Computed values

Formula  Space group  Case  Theory  Remark  Substitution energy [eV]
orthorhombic ordered PbZr0.5Ti0.5O3  Pmm2  chlorine-on-oxygen substitution (next to 2 Ti), 1 out of 24  LDA  doubtful: it includes the strain energy of another functional's geometry  3.00
Mg2CdZn3O6  P3m1  N substituting for O (site 3 of 6), 1 in 18  PBE  -  5.65
Ti2VPt  Fm-3m  Ag substituting for Pt, 1 in 8  PBEsol  -  2.86
InGaAlAs3  Cm  Sn substituting for Ga (site 2 of 2), 1 in 6  SevenNet-l3i5 (machine-learned potential)  -  0.65
beta-silicon nitride  -  carbon-on-nitrogen substitution (site 1 of 2), 1 out of 16  PBEsol  doubtful: it includes the strain energy of another functional's geometry  3.80
InF3  R-3c  Zn substituting for In, 1 in 8  PBEsol+D3  doubtful: it includes the strain energy of another functional's geometry  3.65
beta-bismuth monoiodide  -  arsenic-on-bismuth substitution (3-fold site), 1 out of 12  MACE-MPA-0+D3(BJ) (machine-learned potential)  -  0.33
beta-Ti3Au  Pm-3n  indium-on-gold substitution, 1 out of 8  PBEsol  -  0.87
Na3SbO4  P-43n  P substituting for Sb, 1 in 4  r²SCAN  doubtful  -4.79
tetragonal TiNbAl6  P4/mmm  tin-on-aluminum substitution (next to 8 Al and 4 Nb), 1 out of 24  r²SCAN  -  1.25
LaAgO2  R-3m  Hf substituting for La, 1 in 7  optB88-vdW  doubtful: it includes the strain energy of another functional's geometry  0.70
2H-MoTe2  P63/mmc  Bi substituting for Mo, 1 in 8  r2SCAN+rVV10  -  3.43
orthorhombic Ge2Si5  Imm2  arsenic-on-germanium substitution (site 4 of 4), 1 out of 8  MACE-MPA-0 (machine-learned potential)  -  0.14
rhombohedral antimony  R-3m  substitutional tin atom, 1 out of 32  PBEsol  -  -0.15
GeSb2Se4  -  Bi substituting for Se (next to 3 Ge) in a sheet, 1 in 16  PET-OMat-S (machine-learned potential)  -  1.18
BN  F-43m  O substituting for N, 1 in 27  r2SCAN+D4  doubtful: it includes the strain energy of another functional's geometry  2.48
rhombohedral Ti8C5  R-3m  oxygen-on-carbon substitution (site 2 of 3), 1 out of 20  PBEsol  -  -4.16
rhombohedral ordered AlP0.6As0.4  R3m  germanium-on-arsenic substitution (site 1 of 2), 1 out of 8  PBE+D3(BJ)  doubtful: it includes the strain energy of another functional's geometry  1.81
Cd2MgZnS3Te  Pm  Tl substituting for Cd (next to 3 S and 1 Te), 1 in 8  PBEsol  -  1.44
trigonal YSc2N3  P-3m1  germanium-on-nitrogen substitution (next to 3 Sc and 3 Y), 1 out of 12  vdW-DF  doubtful: it includes the strain energy of another functional's geometry  6.87
trigonal Mg2HgZn3S6  P3m1  lithium-on-zinc substitution (site 2 of 3), 1 out of 9  MACE-MPA-0+D3(BJ) (machine-learned potential)  -  -0.20
cubic Ga4P3N  P-43m  silicon-on-nitrogen substitution, 1 out of 4  RPBE  doubtful: it includes the strain energy of another functional's geometry  0.41
B1 hafnium carbide  -  phosphorus-on-carbon substitution, 1 out of 16  PET-MAD-S 1.6 (machine-learned potential)  -  0.22
NaLaZr2O6  Imm2  N substituting for O (site 2 of 3), 1 in 18  PBEsol  -  5.41